Computed values

| compound | system | functional | remark | relative polar displacement (film center/bulk, along P_bulk) [%] | in-plane polar displacement of cations relative to anions at the film centre (magnitude) [Å] | magnitude of the out-of-plane cation off-centering relative to the anions at the slab center [Å] |
|---|---|---|---|---|---|---|
| freestanding (110)-oriented HfO2 thin film 8 cation layers thick, cut from the ferroelectric orthorhombic Pca2_1 phase | P ∥ c, 3 HF(ads) per face, 36 Å² cell | r²SCAN+rVV10 | not checked against measurements | 94 | 0.271 | 0.000 |
| freestanding (010)-oriented ZrO2 thin film 6 cation layers thick, cut from the ferroelectric orthorhombic Pca2_1 phase | polar c axis, 2 NH substituting for O per face in a 27 Å² surface cell | r²SCAN+rVV10 | not checked against measurements | 118 | 0.340 | 0.000 |